| formula | symmetry | functional | result |
|---|---|---|---|
| ReCoB | Pnma | DFT (r2SCAN) | elastic constant (C11) 531 GPa; elastic constant (C12) 350 GPa; elastic constant (C13) 220 GPa; elastic constant (C22) 433 GPa; elastic constant (C23) 330 GPa; elastic constant (C33) 607 GPa |
| SrI2 | #62 | r²SCAN+rVV10 | elastic constant (C11) 33.0 GPa; elastic constant (C12) 13.2 GPa; elastic constant (C13) 12.6 GPa; elastic constant (C22) 24.7 GPa; elastic constant (C23) 12.2 GPa; elastic constant (C33) 41.6 GPa |
| LiPrGe2 | Pnma | DFT (r2SCAN) | elastic constant (C11) 72.6 GPa; elastic constant (C12) 40.6 GPa; elastic constant (C13) 32.6 GPa; elastic constant (C22) 151 GPa; elastic constant (C23) 37.0 GPa; elastic constant (C33) 129 GPa |
| Mg2Pd3Zn4 | #12 | DFT (r2SCAN) | elastic constant (C44) 74.4 GPa; elastic constant (C55) 45.3 GPa; elastic constant (C66) 55.6 GPa; elastic constant (C15) 19.6 GPa; elastic constant (C25) 9.3 GPa; elastic constant (C35) -27.6 GPa |
| C15H12N6OPbS2 | P-1 | r²SCAN+rVV10 | elastic constant (C24) 10.4 GPa; elastic constant (C25) 0.6 GPa; elastic constant (C26) 3.4 GPa; elastic constant (C34) 8.9 GPa; elastic constant (C35) -3.2 GPa; elastic constant (C36) 0.7 GPa |
| Zr2Rh5Sn | #55 | DFT (r2SCAN) | elastic constant (C11) 332 GPa; elastic constant (C12) 125 GPa; elastic constant (C13) 155 GPa; elastic constant (C22) 337 GPa; elastic constant (C23) 161 GPa; elastic constant (C33) 304 GPa |
| La2Pt3Si | #25 | DFT (r2SCAN) | elastic constant (C44) 15.6 GPa; elastic constant (C55) 26.1 GPa; elastic constant (C66) 30.5 GPa |
| Fe3O2F4 | C2/m | r²SCAN+U | elastic constant (C46) 0.9 GPa |
| CaCuAu4Al2 | R-3m | DFT (r2SCAN) | elastic constant (C11) 169 GPa; elastic constant (C12) 86.5 GPa; elastic constant (C13) 63.8 GPa; elastic constant (C33) 85.5 GPa; elastic constant (C44) 30.1 GPa; elastic constant (C14) -17.9 GPa |
| LaAs2 | #14 | r²SCAN+rVV10 | elastic constant (C46) -2.0 GPa |
| Lu2Si2O7 | P21/c | DFT (r2SCAN) | elastic constant (C46) -31.6 GPa |
| demicheleite-(I) (BiSI) | - | r²SCAN+rVV10 | elastic constant (C44) 22.9 GPa; elastic constant (C55) 5.2 GPa; elastic constant (C66) 9.2 GPa |